DFT results

the gas-phase dissociation MeSH → SMe + H, parent molecule: methanethiol by PBE0-D3(BJ)//ωB97X-D3(BJ) (remark: not checked against measurements) → bond dissociation energy (BDE) at 0 K 3.54 eV
reaction TiCl* → Ti* + Cl* on Si-terminated TiSi(210) (axes b < c < a) by harmonic transition-state theory on r2SCAN+rVV10//rev-vdW-DF2 (remark: the same calculation in rev-vdW-DF2 missed its lab check on barriers; the saddle has no imaginary mode on a rigid slab) → log10(kf/s⁻¹) at 200 °C 1.0, log10(kf/s⁻¹) at 300 °C 3.2, log10(kf/s⁻¹) at 400 °C 4.8
wurtzite CuI, 180° domain wall, (10-10) wall plane, the zigzag inversion boundary IDB*, at +3% biaxial strain across the polar axis by r2SCAN+rVV10 (remark: this method missed its lab check) → excess thickness due to the domain wall -9 pm
the gas-phase dissociative ionization e⁻ + Zn(SH) → Zn + SH⁺ + 2 e⁻ by B2GP-PLYP-D3(BJ)//ωB97X-D3(BJ) (remark: not checked against measurements) → minimum energy thermochemically required for the reaction at 0 K 11.49 eV
gaseous RuH4, name: ruthenium tetrahydride by CCSD(T)//ωB97X-D3(BJ) (remark: not checked against measurements) → vertical IP 8.81 eV, IE_ad (rearranged cation structure) 8.10 eV, electron affinity at the fixed neutral geometry 0.32 eV, adiabatic electron affinity EA_ad 0.76 eV, anion VDE 2.01 eV
gas-phase reaction SiMeCl3 + NH3 → SiMeCl2(NH2) + HCl by transition-state theory on PBE0-D3(BJ) (remark: not checked against measurements; the barrier from the reactants' complex may be much higher) → decadic logarithm of the rate per molecule (s⁻¹) at T = 200 °C with 100 Pa of the co-reactant -3.0, decadic logarithm of the rate per molecule (s⁻¹) at T = 300 °C with 100 Pa of the co-reactant -2.0, decadic logarithm of the rate per molecule (s⁻¹) at T = 400 °C with 100 Pa of the co-reactant -1.3
the gas-phase dissociative electron attachment e⁻ + PH2(OMe) → PH2⁻ + OCH3 by ωB97M-V//ωB97X-D3(BJ) (remark: not checked against measurements) → minimum energy thermochemically required for the reaction at 0 K 2.15 eV
interstitial Zr inside the layer in free-standing monolayer 1T-ZrSe2 by r2SCAN+rVV10+SOC (remark: a shallow level, mostly set by the cell's size; depends on the cell's size; the same atoms are lower as another defect; such values missed their lab check) → charge-state transition level (1+/0) referenced to the VBM 0.56 eV, charge-state transition level (1+/0) under the CBM 0.13 eV, (+1/0) charge transition level relative to the vacuum level -5.27 eV
a-HfO₂ with a surface OH coverage of 6.7 per nm², reaction SiMe2(nBu)(NMe2) → SiMe2(nBu)* + NMe2* (SiMe2(nBu)(NMe2) = butyl(dimethylamino)dimethylsilane), 1.19 nm² cell by ωB97M-V//r2SCAN+rVV10 (remark: r2SCAN+rVV10 missed its lab check on barriers; a lower path may exist; one patch of a glass that a learned potential made) → apparent activation energy relative to the separated reactants 0.19 eV
Ba1 Bi3 (space group #221), r2SCAN structure by DFT (r2SCAN) (remark: without dispersion, so weakly bound layers or chains may lie too far apart; the lattice has imaginary phonons at 295 K in one or more functionals) → ρ₀λ figure of merit in the constant-mean-free-path approximation 13.4 ×10⁻¹⁶ Ω m²
InGaZnO₄ in the amorphous state, In atom (neighbours O at 2.04, 2.09, 2.09 and 2.60 Å; nearest metal Ga at 3.20 Å; 1.72 Å from the defect) at an O vacancy (charge +1; the missing O was bonded to 2 In and 1 Ga; nearest metals In at 1.7 Å, Ga at 1.9 Å, In at 2.3 Å, Ga at 3.7 Å and Ga at 3.7 Å) by LAK on r2SCAN geometries (remark: not checked against measurements; a learned potential made the glass; the isotropic part lacks core polarization; this form is never the stable one in HSE06) → a_iso(¹¹⁵In) 941 MHz, ¹¹⁵In A-tensor principal value (smallest by absolute value) 873 MHz, ¹¹⁵In hyperfine interaction along the principal axis of second-strongest coupling 877 MHz, largest-magnitude eigenvalue of the In-115 hyperfine matrix 1073 MHz
a-SiO₂ with a surface OH coverage of 4.1 per nm², reaction O-[C3H9Si]* + HfCp2Me2 → O-Hf(C5H5)2Me* + [C3H9Si]Me (HfCp2Me2 = bis(cyclopentadienyl)dimethylhafnium) at a full inhibitor layer of (dimethylamino)trimethylsilane (bound by SiMe3(NMe2) + H* → SiC3H9* + C2H7N; 2.8 per nm²), 1.45 nm² cell, gas at 10 Pa by transition-state theory on ωB97M-V//r2SCAN+rVV10 (remark: not checked against measurements; a higher saddle may lie on the way; from a constrained structure, not a true saddle; one patch of a glass that a learned potential made; the slab has a lower form; with estimated vibrations) → log10 of the net rate per site in s⁻¹ at 150 °C, ignoring competing reactions -29.5, log10 of the net rate per site in s⁻¹ at 250 °C, ignoring competing reactions -24.3, log10 of the net rate per site in s⁻¹ at 350 °C, ignoring competing reactions -20.6
La3TlC (space group Pm-3m), r2SCAN structure by LAK + Boltzmann transport with a constant mean free path (remark: the same calculation in r2SCAN missed its lab check) → effective carrier density derived from the magnitude of the averaged Hall coefficient at 295 K 0.841 ×10²² cm⁻³, Hall mobility per nm of mean free path at 295 K 1.78 cm² V⁻¹ s⁻¹
rutile GeO₂, O-site N (N_O), charge -1, atom: O with 3 Ge at 1.85 to 1.91 Å, 2.5 Å from the defect by PBEsol ΔSCF on r2SCAN geometries (remark: such values missed their lab check) → change in oxygen 1s binding energy from its perfect-crystal value -0.71 eV
gas-phase dissociative electron attachment e⁻ + TiF4(NHMe2) → TiF4⁻ + HNMe2 by B2GP-PLYP-D3(BJ)//ωB97X-D3(BJ) (remark: not checked against measurements) → minimum energy thermochemically required for the reaction at 0 K -0.62 eV
O1 Ti6 (space group #162), r2SCAN structure by LAK + Boltzmann transport with a constant mean free path (remark: not checked against measurements) → orbital MR (B ⊥ I, Bλ = 100 T nm, three-axis average) 1.2 %, orbital MR (B ⊥ I, Bλ = 1000 T nm, three-axis average) 25 %, longitudinal orbital magnetoresistance Δρ/ρ at Bℓ = 100 T nm, averaged over three axes 0.70 %, longitudinal orbital magnetoresistance Δρ/ρ at Bℓ = 1000 T nm, averaged over three axes 11 %